DFT results

crystal & space group & case & method & remark & result \\
\hline
clean Pt(111) & - & C atom (bonded to H and 2 C, and to Pt of the surface) of intact adsorbed acetylacetone (enol), coverage 0.94 per nm² & PBEsol ΔSCF on r2SCAN+rVV10 geometries & its lab check passed, but had no case like this & C 1s core-level binding energy relative to E$_F$ (calibrated against one experimental peak) 284.17 eV \\
monoclinic O$_2$Zr & P2$_1$/c, No. 14 & Si–Ga defect pair (Si$_\text{Zr}$–Ga$_\text{Zr}$), charge 0, spin 1/2, about C1 symmetry, nucleus: O with 1 Si at 1.64 Å, 1 Ga at 2.04 Å and 1 Zr at 2.19 Å, 4.25 Å from the atom with the most spin & DD-PBE0 on HSE06 geometries & a lower, rearranged state exists & isotropic ¹⁷O hyperfine constant A$_{iso}$ -3.49 MHz; axial component of the ¹⁷O hyperfine tensor, (A∥ − A$_{iso}$)/2 -3.99 MHz; quadrupolar coupling constant χ of oxygen-17 3.20 MHz; integrated spin magnetization in the atom's Voronoi volume 0.022 electrons \\
amorphous In-Ga-O with In:Ga = 2:1 & - & O atom (bonded to 3 In and 2 Ga; 3.36 Å from the defect) at an O vacancy (charge 0; the missing O was bonded to 2 In and 2 Ga; nearest metals Ga at 1.6 Å, Ga at 1.7 Å, In at 2.6 Å, In at 2.8 Å and Ga at 3.4 Å) & DFT (r2SCAN) & not checked against measurements; a learned potential made the glass; includes a lasting rearrangement of the glass; with the core hole its sign may differ & O 1s binding energy shift in the initial-state approximation, relative to the O mean in the pristine film 0.24 eV; O 1s binding energy shift in the initial-state approximation, relative to the same atom without the defect 0.12 eV \\
amorphous Ga-Zn-O with Ga:Zn = 1:1 & - & O atom (bonded to 2 Ga and 1 Zn; 2.96 Å from the defect) at an O vacancy (charge 0; the missing O was bonded to 2 Ga and 1 Zn; nearest metals Zn at 1.4 Å, Ga at 1.7 Å, Ga at 3.0 Å, Ga at 3.1 Å and Ga at 3.4 Å) & LAK on r2SCAN geometries & such values missed their lab check; a learned potential made the glass & ¹⁷O quadrupolar coupling constant C_Q 5.49 MHz \\
monoclinic HfO$_2$ & P2$_1$/c, No. 14 & Zr–Ti defect pair (Zr$_\text{Hf}$–Ti$_\text{Hf}$), charge +1, spin 1/2, about C1 symmetry, nucleus: Zr with 7 O at 2.03 to 2.24 Å, part of the defect, 2.24 Å from the atom with the most spin & DD-PBE0 on HSE06 geometries & not checked against measurements & ⁹¹Zr nuclear quadrupole coupling constant (NQCC) -36.1 MHz \\
product complex of the gas-phase ligand exchange Rh(EtCp)(cod) + AlH3 → RhH(cod) + AlH2(EtCp) & - & singlet; cod: 1,5-cyclooctadiene & ωB97M-V//ωB97X-D3(BJ) & not checked against measurements & ΔH(298 K) relative to separated reactants -86.8 kJ mol⁻¹ \\
In-Ga-Zn oxide (amorphous, 2:1:1 metal atomic ratio) & - & O atom (neighbours Zn at 1.90 Å (which has 3 O), In at 2.11 Å (6 O), In at 2.16 Å (3 O); 2.75 Å from the defect) at an O vacancy with one H 2.3 Å away (charge -1; as H on metal; the missing O was bonded to 1 In, 1 Ga and 1 Zn; the metals nearest to the vacant site are Ga at 1.6 Å, In at 1.8 Å, Zn at 2.6 Å, Zn at 2.9 Å and Ga at 3.4 Å) & LAK on r2SCAN geometries & such values missed their lab check; a learned potential made the glass; metals trap two of the electrons, and in HSE06 such forms are almost never as stable as charge +1 & ¹⁷O quadrupolar coupling constant C_Q 4.28 MHz; EFG tensor asymmetry 0.50 \\
additional N atom in a-Ti$_{35}$Si$_{22}$N$_{43}$ & - & in one cell, at the most stable site, with nearby atoms Si 1.75, Si 1.76, Si 1.77, Ti 2.26 Å away & DFT (r2SCAN) & a most stable site has a host atom moved to another place, and a lower one may have been missed; a learned potential made the glass & AIM charge of N -2.32 e; est. partial vol. of N 5.2 Å³; difference in total cell moment, with added N minus host alone -2.04 Bohr magnetons; greatest distance moved by a host atom (one of the nitrogen atoms) 2.17 angstrom \\
entrance-channel complex of the gas-phase Al(CH$_3$)$_3$ + Br → Al(CH$_2$)(CH$_3$)$_2$ + HBr abstraction & - & doublet & ωB97M-V//ωB97X-D3(BJ) & not checked against measurements & ΔH(298 K) relative to separated reactants -120.6 kJ mol⁻¹ \\
alpha-quartz GeO2 & P3121 & F on O's site next to Y on Ge's site, charge -1, spin 1/2, about C1 symmetry, nucleus: Y with 3 O at 2.06 to 2.09 Å and 1 F at 2.16 Å, part of the defect, 3.11 Å from the atom with the most spin & DD-PBE0 on HSE06 geometries & this charge is never the stable one; the isotropic part lacks core polarization & isotropic hyperfine constant a of yttrium-89 -22.6 MHz; ⁸⁹Y dipolar hyperfine coupling constant T (A∥ = A$_{iso}$ + 2T) -2.86 MHz \\
zinc-blende BN & - & C interstitial (C$_\text{i}$), charge -1, 1 unpaired electron, no free-carrier scattering & PBEsol (partly with r2SCAN force constants) + T-matrix and Boltzmann transport & the same calculation in r2SCAN missed its lab check on dopants that give free carriers; the defect's scattering is probably a little low; leaves out scattering by the defect's spin or reorientation; from a small supercell, whose images affect the defect strongly & 300 K lattice thermal conductivity at a defect density of 1E17 cm-3 866 W/m-K; κ$_L$ at 300 K with 1 × 10¹⁸ defects/cm³ 845 W/m-K; κ$_{lat}$(300 K) at a defect concentration of 1×10¹⁹ cm⁻³ 705 W/m-K; k$_{ph}$ (300 K, defect conc. 1e20 cm⁻³) 379 W/m-K; phonon thermal conductivity at 300 K and a defect density of 1 × 10²¹ cm⁻³ 141 W/m-K \\
amorphous In-Zn-O with In:Zn = 1:5 & - & O atom (bonded to 1 In and 2 Zn at 1.94 to 2.15 Å), defect-free, quenched sample 5 & HSE06 on r2SCAN geometries & such values missed their lab check; a learned potential made the glass & ¹⁷O quadrupolar coupling constant C_Q 2.40 MHz \\
Co diffusion along the (10-11)[1-210] symmetric tilt grain boundary in hcp Ru & - & - & RPBE & the same calculation in r2SCAN missed its lab check & [1-210] diffusion activation energy, migration plus any defect formation 3.73 eV; [10-1-2] diffusion activation energy, migration plus any defect formation 4.27 eV; change in diffusion activation energy from bulk to boundary (direction of lowest activation energy) -0.85 eV; activation energy of the triple product sδD_gb minus that of bulk diffusion (easiest direction) -1.22 eV \\
α-cristobalite SiO$_2$(101) slab bearing 4.9 single silanols (≡Si-OH) per square nanometer of surface & - & band of the O-H stretch of OH bonded to Hf and Si (one mode per cell) at the reacting site before the step Hf-O-H* + SiH(NMe2)3 → Hf-O-SiH(NMe2)2* + HNMe2 (earlier: HfCl4 binds at O-H and loses Cl as HCl, then H2O replaces the grafted group's Cl with OH, releasing HCl (three times)), 1.6 nm² cell & r2SCAN+rVV10 & - & mean bond length ⟨r⟩ of the stretching bonds 0.969 angstrom; Cartesian IFC between the bonded atoms in the bond direction 46.2 eV/Å² \\
β-Si$_3$N$_4$(0001) surface terminated with 6.0 NH$_2$ and 6.0 NH per nm² & - & band of the antisymmetric C-H stretch of CH3 bonded to N (the higher in wavenumber of 2 such; one mode per cell) at the reacting site before the step N-Hf(NH2)(NEtMe)2* + NH3 → N-Hf(NH2)2(NEtMe)* + HNEtMe (earlier: Hf(NEtMe)4 binds at N-H and loses NEtMe as HNEtMe, then NH3 replaces the grafted group's NEtMe with NH2, releasing HNEtMe), 1.5 nm² cell & DFT (PBEsol) & - & mean bond length ⟨r⟩ of the stretching bonds 1.105 angstrom \\
InAlP2 & P-4m2 & Ge on Al's site & DD-RSH-CAM & this method missed its lab check & most positive stable charge state 1 e; lowest stable charge state -1 e \\
α-GaN & - & vacancy–Al defect pair (Vac$_\text{Ga}$–Al$_\text{Ga}$), net spin 2 μB at charge -1 and 1 μB at charge -2 & DFT (r2SCAN) & this method missed its lab check & (−/2−) double acceptor level above the valence band 1.34 eV; (−/2−) double acceptor level below the conduction band 1.02 eV \\
the reaction Al(N(CH3)2)(dmap)* → Al(N(CH3)2)* + dmap* on Al-terminated NiAl(100) & - & dmap: 1-dimethylamino-2-propoxide & harmonic transition-state theory on rev-vdW-DF2 & this method missed its lab check on barriers; only an estimate, as no saddle converged & log10 of the forward rate constant in s⁻¹ at 200 °C 3.5; log10 of the forward rate constant in s⁻¹ at 300 °C 5.3; log10 of the forward rate constant in s⁻¹ at 400 °C 6.6; log10 k$_b$ (s⁻¹ per site, unit coverages) at 300 °C 4.8 \\
Se-site-doped 2H-WSe$_2$ (P63/mmc) with an atomic ratio Br/(Se + Br) of 1.56% (5.0×10²⁰ cm⁻³) & - & bulk layered crystal, periodic array of neutral dopants, at the undoped r2SCAN+rVV10 lattice, site symmetry 3m & r2SCAN+rVV10 & not checked against measurements & mean nearest-neighbour distance of bromine 2.621 angstrom; displacement Δr of Br relative to the host lattice site 0.09 angstrom; average nearest-neighbor distance of the replaced atom in the undoped crystal 2.533 angstrom \\
amorphous Ga-Zn-O with Ga:Zn = 2:1 & - & Zn atom (bonded to 4 O; to 5 O without the defect; 2.87 Å from the defect) at an O vacancy holding one H (charge +1; as H on metal; the missing O was bonded to 2 Ga and 1 Zn; nearest metals Ga at 1.7 Å, Zn at 2.0 Å, Ga at 2.5 Å, Zn at 2.9 Å and Ga at 3.1 Å) & DFT (r2SCAN) & not checked against measurements; a learned potential made the glass; includes a lasting rearrangement of the glass; without the cell's charged background, about 0.2 eV higher per unit of positive charge; with the core hole its sign may differ & Zn 1s binding energy shift in the initial-state approximation, relative to the Zn mean in the pristine film 0.07 eV; Zn 1s binding energy shift in the initial-state approximation, relative to the same atom without the defect 0.20 eV \\
diamond (C) & - & Ba substitutional (Ba$_\text{C}$), charge +2, 2 unpaired electrons, no free-carrier scattering, 1e20 defects/cm³ & HSE06 (partly with r2SCAN force constants) + T-matrix and Boltzmann transport & the same calculation in r2SCAN missed its lab check on dopants that give free carriers; leaves out scattering by the defect's spin or reorientation; from a small supercell, whose images affect the defect strongly & relative decrease in lattice thermal conductivity κ$_L$ at 300 K 84 %; added lattice thermal resistivity Δ(1/κ$_L$) at 300 K 2.1 m K/kW \\
gas-phase abstraction from SiCl(CH$_3$)$_3$ by atomic bromine to form SiCl(CH$_2$)(CH$_3$)$_2$ and HBr & - & - & r2SCAN-D4//ωB97X-D3(BJ) & the same calculation in ωB97M-V missed its lab check on activation energies; the saddle lies below the separated products; a lower saddle may exist & activation enthalpy at 298 K relative to the separated reactants on the doublet surface 25.3 kJ mol⁻¹ \\
Mo substituting for Al at the coincidence interface of NiAl(110) with bcc Ta(110) & - & substituting on the most open Al site, one solute atom per 0.70 nm², matched at 2:3 surface cells, rotated by 0°, Ta strained by 0.1% and 0.1% & DFT (r2SCAN) & not checked against measurements; an idealized interface, with no sites tried inside the Ta & E$_{seg}$ vs. substitutional solute in bulk NiAl (E$_{seg}$ < 0: segregation favored) -0.65 eV \\
N on O's site near the interface of amorphous HfO2 on amorphous InGaZn4O7 & - & 0.8 Å into the amorphous InGaZn4O7 from interface 2, at a site bonded to 1 Hf + 1 In + 2 Zn & DFT (r2SCAN) & one site in one model; a metastable level in HSE06; the glass itself may hold the carrier; the same calculation in HSE06 missed its lab check & trap energy E$_T$ − E$_V$ for the 0/-1 transition, with respect to the a-InGaZn$_4$O$_7$ valence band 0.79 eV \\